formula; system; theory; remark; result
solid Ni(C9H21Si2)2 (C9H21Si2 has SMILES C[Si](C)(C)C=C[CH-][Si](C)(C)C); molecular crystal, space group P-1; r2SCAN-D4//rev-vdW-DF2; the same calculation in rev-vdW-DF2 missed its lab check on differences between like compounds; "sublimation energy excluding zero-point and thermal contributions 109.0 kJ mol⁻¹; solid-to-gas enthalpy change at 298 K 105.9 kJ mol⁻¹; change in D4 dispersion energy on sublimation (static, gas minus crystal) 84.3 kJ mol⁻¹"
solid Fe(C13H9)(C5H5) (C13H9 has SMILES c1ccc2c(c1)cc1cccc[c-]12); molecular crystal, space group Cmc21, 2 formula units per primitive cell; rev-vdW-DF2; "this method missed its lab check on differences between like compounds; this functional's sublimation energies depend on the pseudopotentials"; "sublimation energy excluding zero-point and thermal contributions 110.6 kJ mol⁻¹; solid-to-gas enthalpy change at 298 K 104.9 kJ mol⁻¹; ΔE (crystal → unrelaxed gas-phase molecules) 112.0 kJ mol⁻¹; monomer relaxation energy E(optimized) − E(crystal geometry) -1.4 kJ mol⁻¹"
solid Fe(C10H16NO2)(hmds) (C10H16NO2 has SMILES CC([O-])=CC(C)=NCC1CCCO1); molecular solid, P21/c, 4 f.u. per primitive cell; rev-vdW-DF2; "this method missed its lab check on differences between like compounds; this functional's sublimation energies depend on the pseudopotentials"; "sublimation energy excluding zero-point and thermal contributions 145.2 kJ mol⁻¹; molar enthalpy of sublimation at T = 298 K, taken as the electronic sublimation energy minus 2RT 140.3 kJ mol⁻¹; ΔE (crystal → unrelaxed gas-phase molecules) 153.2 kJ mol⁻¹; monomer relaxation energy E(optimized) − E(crystal geometry) -8.0 kJ mol⁻¹"
sublimation Zr2(C7H17N2O)2(OEt)6(s) → Zr2(C7H17N2O)2(OEt)6(g) (C7H17N2O has SMILES CN(C)CC([O-])CN(C)C); disordered molecular solid treated as ordered, P-1 symmetry, primitive cell of 2 formula units, packing assumed from the corresponding titanium compound; rev-vdW-DF2; "this method missed its lab check on differences between like compounds; this functional's sublimation energies depend on the pseudopotentials"; "sublimation energy excluding zero-point and thermal contributions 194.9 kJ mol⁻¹; molar enthalpy of sublimation at T = 298 K, taken as the electronic sublimation energy minus 2RT 189.9 kJ mol⁻¹; ΔE (crystal → unrelaxed gas-phase molecules) 206.2 kJ mol⁻¹; monomer relaxation energy E(optimized) − E(crystal geometry) -11.3 kJ mol⁻¹"
solid Ti(C12H14NO)2(NMe2)2 (C12H14NO has SMILES CC([O-])=CC(C)=Nc1ccc(C)cc1); molecular crystal, space group P21/c, 4 formula units per primitive cell, hypothetical packing copied from the Hf analogue; rev-vdW-DF2; "this method missed its lab check on differences between like compounds; this functional's sublimation energies depend on the pseudopotentials"; "sublimation energy excluding zero-point and thermal contributions 157.8 kJ mol⁻¹; molar enthalpy of sublimation at T = 298 K, taken as the electronic sublimation energy minus 2RT 152.8 kJ mol⁻¹; ΔE (crystal → unrelaxed gas-phase molecules) 167.3 kJ mol⁻¹; monomer relaxation energy E(optimized) − E(crystal geometry) -9.6 kJ mol⁻¹"
Au(PCl3)Cl as a crystalline solid; molecular solid, P21/c, 4 f.u. per primitive cell; rev-vdW-DF2; "this method missed its lab check on differences between like compounds; this functional's sublimation energies depend on the pseudopotentials"; "sublimation energy excluding zero-point and thermal contributions 98.1 kJ mol⁻¹; solid-to-gas enthalpy change at 298 K 93.2 kJ mol⁻¹; ΔE (crystal → unrelaxed gas-phase molecules) 101.8 kJ mol⁻¹; monomer relaxation energy E(optimized) − E(crystal geometry) -3.7 kJ mol⁻¹"
solid Cu3(C11H24N3)2(NMe2) (C11H24N3 has SMILES CN(C)C(=NC(C)(C)C)[N-]C(C)(C)C); molecular solid, P21/c, 4 f.u. per primitive cell; r2SCAN-D4//rev-vdW-DF2; the same calculation in rev-vdW-DF2 missed its lab check on differences between like compounds; "sublimation energy excluding zero-point and thermal contributions 133.0 kJ mol⁻¹; molar enthalpy of sublimation at T = 298 K, taken as the electronic sublimation energy minus 2RT 128.1 kJ mol⁻¹; change in D4 dispersion energy on sublimation (static, gas minus crystal) 103.0 kJ mol⁻¹"
solid Hf(C11H20N3)(iPr-guan)(NMe2)2 (C11H20N3 has SMILES CC(C)(C)n1ccn(C(C)(C)C)c1=[N-]); molecular crystal, space group P212121, 4 formula units per primitive cell, hypothetical structure by analogy with the titanium compound; r2SCAN+rVV10//rev-vdW-DF2; the same calculation in rev-vdW-DF2 missed its lab check on differences between like compounds; "sublimation energy excluding zero-point and thermal contributions 153.5 kJ mol⁻¹; molar enthalpy of sublimation at T = 298 K, taken as the electronic sublimation energy minus 2RT 148.6 kJ mol⁻¹"